Computed values

r2SCAN+U predicts that Cl₄CoCu₂ (I-42m) has an occupation n_3d per Cu atom of 9.8, a Cu 3d-band center vs. VBM (occupied states) of -0.75 eV, an occupation n_3d per Co atom of 7.3, a Co 3d-band center vs. VBM (occupied states) of -4.59 eV, an occupation n_3p per Cl atom of 5.6 and a Cl 3p-band center vs. VBM (occupied states) of -4.61 eV. r2SCAN gives CaLa₂Ru (C2/m) an occupation n_5d per La atom of 2.3, a barycentre of the filled part of the La 5d band referenced to the Fermi energy of -1.55 eV, an occupation n_4f per La atom of 0.2, a barycentre of the filled part of the La 4f band referenced to the Fermi energy of -1.59 eV, an occupation n_4d per Ru atom of 7.5 and a barycentre of the filled part of the Ru 4d band referenced to the Fermi energy of -1.93 eV. r2SCAN gives Na2O (Fm-3m) an occupation n_2p per O atom of 5.4 and an O 2p-band center vs. VBM (occupied states) of -0.42 eV. r2SCAN predicts that Na2PbP2O7 (P-1) has an occupation n_6s per Pb atom of 1.8, a Pb 6s-band center vs. VBM (occupied states) of -4.91 eV, an occupation n_6p per Pb atom of 0.9, a Pb 6p-band center vs. VBM (occupied states) of -3.40 eV, an occupation n_3p per P atom of 1.1 and a P 3p-band center vs. VBM (occupied states) of -5.11 eV. r2SCAN predicts that Au₃Ba₄Ga (Pmm2) has an occupation n_5p per Ba atom of 6.0, a barycentre of the filled part of the Ba 5p band referenced to the Fermi energy of -14.28 eV, an occupation n_5d per Au atom of 9.8, a barycentre of the filled part of the Au 5d band referenced to the Fermi energy of -4.63 eV, an occupation n_4s per Ga atom of 1.7 and a barycentre of the filled part of the Ga 4s band referenced to the Fermi energy of -5.77 eV. r2SCAN predicts that BaCs₂O₇P₂ (P2₁/c) has an occupation n_5p per Cs atom of 6.0, a Cs 5p-band center vs. VBM (occupied states) of -6.42 eV, an occupation n_5p per Ba atom of 5.9, a Ba 5p-band center vs. VBM (occupied states) of -10.29 eV, an occupation n_3p per P atom of 1.1 and a P 3p-band center vs. VBM (occupied states) of -4.65 eV. r2SCAN+rVV10 predicts that Ba₂GeN (Pnma) has an occupation n_5p per Ba atom of 6.0, a barycentre of the filled part of the Ba 5p band referenced to the Fermi energy of -13.43 eV, an occupation n_4s per Ge atom of 1.6, a barycentre of the filled part of the Ge 4s band referenced to the Fermi energy of -7.60 eV, an occupation n_4p per Ge atom of 3.1 and a barycentre of the filled part of the Ge 4p band referenced to the Fermi energy of -1.72 eV. r2SCAN predicts that B₃InO₆ (Ibam) has an occupation n_5s per In atom of 0.6, an In 5s-band center vs. VBM (occupied states) of -5.81 eV, an occupation n_5p per In atom of 0.7, an In 5p-band center vs. VBM (occupied states) of -4.23 eV, an occupation n_2p per B atom of 1.1 and a B 2p-band center vs. VBM (occupied states) of -5.77 eV. r2SCAN gives Sm3Cu3Sb4 (I-43d) an occupation n_5d per Sm atom of 2.3, a Sm 5d-band center vs. VBM (occupied states) of -2.68 eV, an occupation n_3d per Cu atom of 9.7, a Cu 3d-band center vs. VBM (occupied states) of -3.44 eV, an occupation n_5s per Sb atom of 1.6 and a Sb 5s-band center vs. VBM (occupied states) of -9.47 eV. r2SCAN predicts that CuNaSe (P4/nmm) has an occupation n_3d per Cu atom of 9.8, a Cu 3d-band center vs. VBM (occupied states) of -2.06 eV, an occupation n_4p per Se atom of 5.1 and a Se 4p-band center vs. VBM (occupied states) of -3.61 eV. r2SCAN gives AgCuY (C2/m) an occupation n_4d per Y atom of 2.2, a barycentre of the filled part of the Y 4d band referenced to the Fermi energy of -2.20 eV, an occupation n_3d per Cu atom of 9.7, a barycentre of the filled part of the Cu 3d band referenced to the Fermi energy of -3.25 eV, an occupation n_4d per Ag atom of 9.8 and a barycentre of the filled part of the Ag 4d band referenced to the Fermi energy of -5.25 eV. r2SCAN predicts that LaSc2Al3 (P4/mmm) has an occupation n_3p per Al atom of 2.2 and a barycentre of the filled part of the Al 3p band referenced to the Fermi energy of -2.34 eV. r2SCAN+rVV10 predicts that Rb2Y2PaS6 (C2/m) has an occupation n_3p per S atom of 4.8 and a S 3p-band center vs. VBM (occupied states) of -3.54 eV. r2SCAN+rVV10 gives Cs₂Sc₂Te₆Zr (C2/m) an occupation n_5p per Cs atom of 6.0, a Cs 5p-band center vs. VBM (occupied states) of -9.32 eV, an occupation n_3d per Sc atom of 1.7, an occupation n_4d per Zr atom of 2.7, an occupation n_5s per Te atom of 1.8 and a Te 5s-band center vs. VBM (occupied states) of -10.82 eV. r2SCAN+U gives K₆O₆Pu (R-3) an occupation n_2p per O atom of 4.9 and an O 2p-band center vs. VBM (occupied states) of -2.05 eV. r2SCAN predicts that Au₅GaZn (Cmcm) has an occupation n_5d per Au atom of 9.7, a barycentre of the filled part of the Au 5d band referenced to the Fermi energy of -4.71 eV, an occupation n_3d per Zn atom of 10, a barycentre of the filled part of the Zn 3d band referenced to the Fermi energy of -7.73 eV, an occupation n_4s per Ga atom of 1.4 and a barycentre of the filled part of the Ga 4s band referenced to the Fermi energy of -6.73 eV. r2SCAN gives B₆Ba₇IrO₁₈ (R-3) an occupation n_5p per Ba atom of 5.9, a Ba 5p-band center vs. VBM (occupied states) of -11.26 eV, an occupation n_5d per Ir atom of 6.8, an Ir 5d-band center vs. VBM (occupied states) of -2.94 eV, an occupation n_2p per B atom of 1.1 and a B 2p-band center vs. VBM (occupied states) of -4.73 eV. r2SCAN+rVV10 predicts that C₁₉H₁₂F₄I₂O₂S (P-1) has an occupation n_2p per C atom of 2.7, a C 2p-band center vs. VBM (occupied states) of -5.08 eV, an occupation n_1s per H atom of 0.7, a H 1s-band center vs. VBM (occupied states) of -5.58 eV, an occupation n_2p per O atom of 4.5 and an O 2p-band center vs. VBM (occupied states) of -3.73 eV. r2SCAN predicts that Ba2BiRhO6 (Fm-3m) has an occupation n_4d per Rh atom of 6.8, a barycentre of the filled part of the Rh 4d band referenced to the Fermi energy of -4.02 eV, an occupation n_2p per O atom of 5.1 and a barycentre of the filled part of the O 2p band referenced to the Fermi energy of -2.95 eV. r2SCAN+rVV10 predicts that CuRuSb₆ (C2/m) has an occupation n_5p per Sb atom of 3.2 and a barycentre of the filled part of the Sb 5p band referenced to the Fermi energy of -3.32 eV. r2SCAN predicts that La3CuAg3 (Imm2) has an occupation n_4d per Ag atom of 9.7 and a barycentre of the filled part of the Ag 4d band referenced to the Fermi energy of -5.22 eV. r2SCAN predicts that AuCa₃Ga₃Ge₂ (P-62m) has an occupation n_5d per Au atom of 9.6, a barycentre of the filled part of the Au 5d band referenced to the Fermi energy of -5.26 eV, an occupation n_4s per Ga atom of 1.3, a barycentre of the filled part of the Ga 4s band referenced to the Fermi energy of -6.41 eV, an occupation n_4p per Ga atom of 2.4 and a barycentre of the filled part of the Ga 4p band referenced to the Fermi energy of -3.31 eV. r2SCAN+rVV10 gives AgBr₄H₂Rb (I222) an occupation n_4p per Br atom of 5.4 and a Br 4p-band center vs. VBM (occupied states) of -2.03 eV. r2SCAN predicts that CuPtZn₂ (I4/mmm) has an occupation n_5d per Pt atom of 9.4, a barycentre of the filled part of the Pt 5d band referenced to the Fermi energy of -3.71 eV, an occupation n_3d per Cu atom of 9.8, a barycentre of the filled part of the Cu 3d band referenced to the Fermi energy of -3.26 eV, an occupation n_3d per Zn atom of 10 and a barycentre of the filled part of the Zn 3d band referenced to the Fermi energy of -7.74 eV.